DFT results

Task: estimate the r2SCAN result for an O atom (bonded to 1 In and 3 Zn at 1.92 to 2.25 Å) (the lower in coupling of 2 such) in amorphous In-Zn-O with In:Zn = 1:5 (pristine structure from quench run 1) (remark: such values missed their lab check; a learned potential made the glass).
Answer: C_Q (e²qQ/h) of ¹⁷O -2.63 MHz and η (EFG) 0.88

Task: estimate the HSE06 on r2SCAN geometries result for an O atom (bonded to 1 In, 1 Ga and 1 Zn; 2.31 Å from the defect) at interstitial H (charge +1; as a hydroxyl; nearest metals Zn at 2.4 Å, Ga at 2.5 Å, Ga at 2.6 Å, In at 2.8 Å and In at 3.0 Å) in low-density a-InGaZnO4 (ρ = 4.75 g/cm³) (remark: such values missed their lab check; a learned potential made the glass; includes a lasting rearrangement of the glass).
Answer: C_Q (e²qQ/h) of ¹⁷O 5.92 MHz

Q: What does HSE06 on r2SCAN geometries give for an O atom (bonded to 2 In and 1 Ga; 2.91 Å from the defect) at an O vacancy holding one H (charge -1; as H on metal; the missing O was bonded to 2 In and 2 Ga; nearest metals In at 1.5 Å, Zn at 1.7 Å, In at 2.3 Å, Ga at 2.8 Å and Ga at 3.7 Å) in amorphous In-Ga-Zn-O (In:Ga:Zn = 4:2:3) (remark: such values missed their lab check; a learned potential made the glass; metals trap two of the electrons, and in HSE06 such forms are almost never as stable as charge +1)?
A: The C_Q (e²qQ/h) of ¹⁷O is 4.97 MHz.

Q: What does HSE06 on r2SCAN geometries give for an O atom (bonded to 1 In, 1 Ga and 1 Zn; 2.84 Å from the defect) at an O vacancy holding two H (charge 0; as two H on metals; the missing O was bonded to 2 Ga and 1 Zn; nearest metals Ga at 1.9 Å, Ga at 2.0 Å, Zn at 2.2 Å, Ga at 3.1 Å and Ga at 3.2 Å) in amorphous In-Ga-Zn-O (In:Ga:Zn = 1:3:2) (remark: such values missed their lab check; a learned potential made the glass)?
A: The C_Q (e²qQ/h) of ¹⁷O is 5.83 MHz.